Computed values

## bare α-quartz SiO2(0001), closed by siloxane bridges, reaction HfCl4 → HfCl3* + Cl* (dissociative adsorption), 1.44 nm² cell
rev-vdW-DF2//r²SCAN+rVV10 results
remark: r2SCAN+rVV10 missed its lab check on barriers; a lower path may exist; another bond may react more easily; may be largely strain; the saddle may be that of another motion
activation energy of the reverse reaction: 0.57 eV